{"compound": "TaV3", "space_group": "Fm-3m", "method": "r²SCAN+SOC", "density of states within about 0.2 eV of the Fermi level [states/eV per atom]": 1.657, "mean Fermi velocity [10⁵ m/s]": 3.796}
{"compound": "CdSe", "space_group": "Fm-3m", "system": "-2.4% isotropic strain within the (110) plane", "method": "PBEsol+SOC", "density of states within about 0.2 eV of the Fermi level [states/eV per atom]": 0.290, "mean Fermi velocity [10⁵ m/s]": 4.080}
{"compound": "MgTiAuZn", "space_group": "F-43m", "method": "r2SCAN meta-GGA", "density of states within about 0.2 eV of the Fermi level [states/eV per atom]": 0.488, "mean Fermi velocity [10⁵ m/s]": 4.204}
{"compound": "FeGa2Si", "space_group": "P63/mmc", "system": "on the lattice of FeAl2Si", "method": "HSE06 hybrid DFT", "density of states within about 0.2 eV of the Fermi level [states/eV per atom]": 0.286}
{"compound": "TaPt2Ag", "space_group": "P4/mmm", "method": "HSE06 hybrid DFT", "density of states within about 0.2 eV of the Fermi level [states/eV per atom]": 0.504, "mean Fermi velocity [10⁵ m/s]": 5.025}
{"compound": "BaPtGe3", "space_group": "I4mm", "method": "DFT (PBEsol)", "density of states within about 0.2 eV of the Fermi level [states/eV per atom]": 0.348, "Drude plasma energy (mean over directions) [eV]": 4.578, "Drude plasma energy (in the basal plane) [eV]": 4.859, "Drude plasma energy (along c) [eV]": 3.954, "resistivity times mean free path, ρλ (mean over directions) [10⁻¹⁶ Ω m²]": 18.32, "resistivity times mean free path, ρλ (in the basal plane) [10⁻¹⁶ Ω m²]": 16.92}
{"compound": "Au6In", "space_group": "P4/mmm", "system": "on the lattice of Au6Ag", "method": "DFT (PBEsol)", "density of states within about 0.2 eV of the Fermi level [states/eV per atom]": 0.307}
{"compound": "A15 V3Co", "method": "HSE06 hybrid DFT", "remark": "doubtful: the average over energy may be far from the value at the Fermi level itself, and can even change the other way", "density of states within about 0.2 eV of the Fermi level [states/eV per atom]": 0.340}
{"compound": "C49 HfGe2", "method": "optB86b-vdW", "density of states within about 0.2 eV of the Fermi level [states/eV per atom]": 0.281}
{"compound": "ZnCuAl", "space_group": "Ama2", "system": "using the AuCuAl cell parameters", "method": "DFT (PBEsol)", "density of states within about 0.2 eV of the Fermi level [states/eV per atom]": 0.220, "Drude plasma energy (mean over directions) [eV]": 5.046, "resistivity times mean free path, ρλ (mean over directions) [10⁻¹⁶ Ω m²]": 17.02}
{"compound": "HfTaW4", "space_group": "Cmmm", "method": "DFT (PBEsol)", "density of states within about 0.2 eV of the Fermi level [states/eV per atom]": 0.596, "shear modulus (Hill average) [GPa]": 111.6, "Young's modulus (Hill average) [GPa]": 291.4, "Drude plasma energy (mean over directions) [eV]": 6.130, "resistivity times mean free path, ρλ (mean over directions) [10⁻¹⁶ Ω m²]": 9.135, "Poisson's ratio (Hill average)": 0.306}
{"compound": "VMnZn", "space_group": "I4mm", "method": "DFT (PBEsol)", "density of states within about 0.2 eV of the Fermi level [states/eV per atom]": 0.575, "mean Fermi velocity [10⁵ m/s]": 1.470, "shear modulus (Hill average) [GPa]": 81.00, "Young's modulus (Hill average) [GPa]": 211.9, "elastic constant C11 [GPa]": 320.5, "elastic constant C12 [GPa]": 149.9}
{"compound": "Ni3ZnAl2", "space_group": "P4/mmm", "method": "HSE06 hybrid DFT", "density of states within about 0.2 eV of the Fermi level [states/eV per atom]": 0.355, "shear modulus (Hill average) [GPa]": 70.60, "Young's modulus (Hill average) [GPa]": 184.9, "elastic constant C11 [GPa]": 204.9, "elastic constant C12 [GPa]": 156.1, "elastic constant C13 [GPa]": 129.5}
{"compound": "YAu", "space_group": "Cmcm", "method": "HSE06 hybrid DFT", "density of states within about 0.2 eV of the Fermi level [states/eV per atom]": 0.615, "mean Fermi velocity [10⁵ m/s]": 4.321}
{"compound": "SrNi2Si2", "space_group": "I4/mmm", "system": "-1.2% isotropic strain within the (001) plane", "method": "HSE06 hybrid DFT", "density of states within about 0.2 eV of the Fermi level [states/eV per atom]": 0.417, "energy relative to the unstrained cell [meV/atom]": 3.330, "mean in-plane stress, positive in tension [GPa]": -2.283}
{"compound": "TiAgAl5", "space_group": "P4/mmm", "method": "mBEEF", "density of states within about 0.2 eV of the Fermi level [states/eV per atom]": 0.363}